Computed values

When ScAgGa (P-6m2) is calculated with HISS, the electronic DOS in a window of about ±0.2 eV centered on the Fermi energy is 0.384 states/eV per atom, the Fermi velocity averaged over the Fermi surface is 6.617 10⁵ m/s, the isotropic shear modulus μ (Hill approximation) is 56.82 GPa, the isotropic Young's modulus in the Voigt–Reuss–Hill (VRH) scheme is 141.4 GPa, the stiffness matrix element C11 is 201.9 GPa and the stiffness matrix element C12 is 70.29 GPa. When fcc calcium (Fm-3m, no. 225) (-1.5% uniaxial deformation along [111]) is calculated with r2SCAN, the electronic DOS in a window of about ±0.2 eV centered on the Fermi energy is 1.164 states/eV per atom, the Fermi velocity averaged over the Fermi surface is 4.438 10⁵ m/s, the free-carrier plasma energy averaged over all directions is 4.647 eV, the intraband plasma energy for polarisation parallel to the basal plane is 4.593 eV, the unscreened plasma frequency along c is 4.754 eV and the directionally averaged resistivity–mean free path product is 12.67 10⁻¹⁶ Ω m². When Nb2Ru (I4/mmm) is calculated with PBEsol, the electronic DOS in a window of about ±0.2 eV centered on the Fermi energy is 0.927 states/eV per atom, the Fermi velocity averaged over the Fermi surface is 4.092 10⁵ m/s, the isotropic shear modulus μ (Hill approximation) is 60.47 GPa, the isotropic Young's modulus in the Voigt–Reuss–Hill (VRH) scheme is 166.9 GPa, the stiffness matrix element C11 is 299.8 GPa and the stiffness matrix element C12 is 244.7 GPa. We ran LDA on ReRh2 (Immm, no. 71) and found that its electronic DOS in a window of about ±0.2 eV centered on the Fermi energy is 0.912 states/eV per atom and its Fermi velocity averaged over the Fermi surface is 4.465 10⁵ m/s.